Calculated properties

| Crystal | Theory | Remark | Exchange-mediated step-descent rate per path, 25 °C [s⁻¹] | Exchange-mediated step-descent rate per path, 100 °C [s⁻¹] | Exchange-mediated step-descent rate per path, 250 °C [s⁻¹] | Exchange-mediated step-descent rate per path, 400 °C [s⁻¹] |
|---|---|---|---|---|---|---|
| single Zn adatom at an A step (with a square microfacet) of Al(111) | transition-state theory on r²SCAN+rVV10 | this method missed its lab check on barriers; the prefactor is assumed, and may be tenfold off; only a scale, as the barrier is under 3 kT | 9.6e+11 | 1e+12 | 1.2e+12 | 1.2e+12 |